Calculated properties

MgCu2SiS4 [Pmn21], Cr substituting for Cu, 1 in 8 / PBEsol / substitution energy: 1.18 eV
CaPd<sub>2</sub>PAs [I4mm], Si<sub>As</sub>, 1 in 9 / r2SCAN+SOC (remark: doubtful: it includes the strain energy of another functional's geometry) / substitution energy: -0.29 eV